monoclinic VHf₂Se₃Te₃ (space group Cm, #8), ultrathin sheet, thickness 1 layer / r2SCAN+D3(BJ) / formation energy from the elements -0.93 eV atom⁻¹
VRh (space group P2/m) / PET-OMat-S (machine-learned potential) / formation energy from the elements -0.38 eV atom⁻¹
monoclinic Zn₃CdMgTe₅ (space group Cm, #8) / r2SCAN+rVV10+SOC (remark: doubtful: it includes the strain energy of another functional's geometry) / formation energy from the elements -0.60 eV atom⁻¹
tetragonal PbLi₂GeSe₄ (space group I4̄2m, #121) / revTPSS (remark: doubtful: it includes the strain energy of another functional's geometry) / formation energy from the elements -0.79 eV atom⁻¹
La4PdPt7Ag2Ga6 (space group I-42m) / r2SCAN (remark: doubtful: it includes the strain energy of another functional's geometry) / formation energy from the elements -0.94 eV atom⁻¹
orthorhombic CuPdSr₂As₄ (space group Amm2, #38) / HSE06 (remark: doubtful: it includes the strain energy of another functional's geometry) / formation energy from the elements -0.78 eV atom⁻¹
monoclinic SnHfZn₂O₆ (space group P2₁/c, #14) / MACE-MPA-0 (machine-learned potential) / formation energy from the elements -2.19 eV atom⁻¹
Rh3Si (space group I4/mcm) / rev-vdW-DF2 (remark: doubtful: it includes the strain energy of another functional's geometry) / formation energy from the elements -0.44 eV atom⁻¹
Ru4IrPtNi2Al8 (space group Fmm2) / PBEsol / formation energy from the elements -0.78 eV atom⁻¹
BiSbGe2O7 (space group C2) / SevenNet-l3i5 (machine-learned potential) / formation energy from the elements -1.46 eV atom⁻¹
AuRhGeS4 (space group Imma) / PBEsol / formation energy from the elements -0.42 eV atom⁻¹
monoclinic NbTaLiNaTe₄ (space group C2/m, #12) / PBEsol / formation energy from the elements -0.61 eV atom⁻¹
monoclinic Ru₃Co₅Zr₆Mg₂ (space group Pm, #6) / MACE-MPA-0 (machine-learned potential) / formation energy from the elements -0.36 eV atom⁻¹
orthorhombic Pd₂Ru₆Cr (space group Immm, #71) / MACE-MPA-0 (machine-learned potential) / formation energy from the elements 0.11 eV atom⁻¹
orthorhombic Cu₅Sc₆Mg (space group Cmmm, #65) / PBEsol / formation energy from the elements -0.20 eV atom⁻¹
LaAuGaAl2 (space group Imm2) / r2SCAN / formation energy from the elements -0.71 eV atom⁻¹